First-principles data

1. BiAl3In2Sb4 in R3m, wavelength: 980, thickness: 1000, diameter: 20, bias: 1, gap: HSE06, bands: hse06: HSE06, with r²SCAN's spin-orbit correction calculated photodiode Eg 0.73 eV
2. CoNi2KO6 in Cmcm: r²SCAN+U mass per unit volume 4.03 g/cm3, energy above the convex hull of competing phases -29 meV/atom
3. Re6CN in P-6m2: r2SCAN formation energy 0.07 eV atom⁻¹
4. ordered CaTa0.5Nb0.5O2F in Pma2: r²SCAN, harmonic r2SCAN frequency of the lowest optical mode at Γ (negative values denote imaginary frequencies) 34 cm⁻¹, highest zone-centre mode frequency from r²SCAN, neglecting LO–TO splitting 711 cm⁻¹, lowest r2SCAN vibrational frequency among modes that double the unit cell (negative for an imaginary mode) 20 cm⁻¹, max. imag. phonon freq. (r2SCAN, listed as negative, 0 if none) 0 cm⁻¹, highest phonon frequency calculated with r2SCAN 721 cm⁻¹, mean vibrational frequency from the r²SCAN functional 340 cm⁻¹
5. KBaBiUO7 in P21/m: strained cells' stresses (r²SCAN) longitudinal modulus CL as entered in AMSET 142 GPa
6. Al2NiTb in Cmcm: PBEsol formation energy -0.64 eV atom⁻¹
7. Li2Ge2As2O10 in R3: r2SCAN magnetic moment per atom 0.00 Bohr magnetons per atom
8. Tm26S33 in Cm: r²SCAN, from the Fermi surface direction-averaged plasma frequency 2.44 eV
9. Au4Be3 in I4/mmm: r2SCAN K0 148 GPa
10. Cs2NaNiPd2RhTe6 in C2/m, temperature: 300, bands: hse06, carriers: holes, doping: 19: strained cells' stresses (r²SCAN+rVV10) longitudinal modulus CL as entered in AMSET 57 GPa
11. Hf3Se2S in P-62m: r²SCAN+rVV10 mass per unit volume 10.91 g/cm3, energy above the convex hull of competing phases 10 meV/atom, cohesive energy 6.27 eV atom⁻¹, electronic density of states at the Fermi level N(EF) 0.06 per eV per atom
12. zinc chromate in Cmcm: r2SCAN magnetic moment per atom 0.00 Bohr magnetons per atom
13. SrCdSeS in R3m, (11-26) surface: r²SCAN+rVV10 surface energy σ 0.71 J/m²
14. Ir2RhNi2 in C2/m: r2SCAN (remark: the magnetic order is undecided) maximum local magnetic moment 0.23 μ_B, μ_0M_s 0.00 T, absolute value of the spin polarization at EF 0.00 %, magnetic energy difference ΔE = E_other − EFM (lowest-energy other order) 0.0 meV per magnetic atom
15. ordered MgGe0.5Si0.5N2 in Pmn2_1: r2SCAN K0 174 GPa
16. Sn2Lu6NaN9 in P-31m, carriers: electrons: HSE06 with spin-orbit coupling where it matters, over all directions effective mass of electrons 0.38 m0
17. PtCuO2 in I-4m2: r²SCAN+U modulus of elasticity in shear 44 GPa, modulus of elasticity 123 GPa
18. B20 MnSi in P213, (100) surface: r2SCAN surface energy σ 1.86 J/m²
19. ScHf2N3 in P-3m1: r2SCAN lowest principal value of ρe-ph at 300 K from the r2SCAN functional 13.64 μΩ-cm, ρ_max/ρ_min over crystal directions in r2SCAN 1.19, phonon-limited resistivity at 77 K from the Ziman formula (r2SCAN) 1.50 μΩ-cm, phonon-limited (1/ρ)(dρ/dT) at T = 300 K from r2SCAN 0.436 % per K, electron transport lifetime τtr at 300 K (Drude model, r2SCAN) 6.7 fs, plasma energy ħω_p (r2SCAN) 7.11 eV
20. germanium tetrafluoride in Cmce: optB86b-vdW mass per unit volume 4.04 g/cm3 [experiment: GeF4 (phase not stated): density = 3.148 g/cm³ (78 K)]
21. AcKTe2 in Fd-3m: r²SCAN+rVV10 magnetic moment per atom 0.00 Bohr magnetons per atom
22. NiCo2P2O8 in C2/m: r²SCAN+U formation energy -1.96 eV atom⁻¹
23. WBSe3 in R-3m: Boltzmann equation in r²SCAN+rVV10 relative coherence contribution to the lattice thermal conductivity at 300 K (BTE, r2SCAN) 0.13 %, r2SCAN Boltzmann-equation mean phonon linewidth relative to frequency at 300 K 0.21 %, r²SCAN+rVV10 κl,avg at T = 300 K 49.9 W m-1 K-1
24. FeIr3O6 in R3: r²SCAN+U modulus of elasticity in shear 76 GPa, modulus of elasticity 207 GPa